TlCu3Se2 (C2/m) | HSE | volume 20.3 Å^3/atom
C10H6Br2AgI4N2 (P-1), at 2 GPa | rVV10 | volume 16.2 Å^3/atom
FeCl2F6 (R-3) | rev-vdW-DF2 | volume 14.9 Å^3/atom
CsNa2P (R-3m) | PET-OMat-S (machine-learned potential) | volume 33.8 Å^3/atom
Pd8Ag (I4/mmm), +3.6% biaxial strain in the (001) plane | EAM (force field) | volume 15.2 Å^3/atom
AgI3 (R-3m) | MS0 | volume 39.7 Å^3/atom
C3H3BrN2S3 (P2_1/m) | SevenNet-l3i5+D3(BJ) (machine-learned potential) (remark: doubtful: it relaxed to a cell whose proportions differ from the given one's by over 8%) | volume 15.2 Å^3/atom
ZrW2NbC4 (C2/m), biaxial ε∥ = +2.4%, (001) plane | PET-OMat-S (machine-learned potential) | volume 11.6 Å^3/atom